First-principles data

formula & symmetry & functional & calculated band gap [eV] \\
\hline
cubic SnSiO$_4$ & F-43m, #216 & GW (G₀W₀@PBE) & 5.89 \\